1. β-Si3N4(0001) at 6.0 Si-H/nm² plus 6.0 NH/nm², etch step (*N)2(*NH)SiH + HF(g) + HF(g) → (*N)2(*NH)SiF + HF(g) + H2(g) (HF replacing H, with a second HF as the proton's relay), 1.50 nm² supercell: r2SCAN+rVV10 (remark: charges from the smooth valence density) Bader effective charge of the reacting Si atom at the reaction's saddle point 3.05 e
2. non-crystalline SiO2 bearing 4.1 fluorine atoms per nm², etch step (*O)SiF3 + H2O(g) → *OH + SiF3(OH)(g) (H2O breaking the last Si-O back bond; once the site has reacted with 2 HF), Si site, reactant r(Si-F) = 1.56, 1.57, 1.57 Å and r(Si-O) = 1.60 Å, rupture of the 1.60 Å bond, A_cell = 1.45 nm²: r2SCAN+rVV10 (remark: one patch of a glass that a learned potential made; one site of one small amorphous model; the surface is metastable, as it has a lower form; charges from the smooth valence density) Bader effective charge of the reacting Si atom at the reaction's saddle point 3.28 e, Bader effective charge of the reacting H atom at the reaction's saddle point 0.66 e